- hydroxylated (101) face of α-cristobalite SiO2 with 4.9 OH nm⁻² present as single silanols, gain peak (mostly the O-H stretch of hydrogen-bonded OH bonded to Mo) in the infrared difference spectrum (after less before, reacting groups only, field normal to the surface, 20 cm-1 line width) of the step O-MoOCl3* + H2O → O-MoOCl2(OH)* + HCl (earlier: MoOCl4 binds at O-H and loses Cl as HCl), simulation cell of 1.6 nm²: r2SCAN+rVV10 (remark: not checked against measurements; the product may have lower forms) IR intensity increase ΔI per cell, as one line of the same peak height 230 km/mol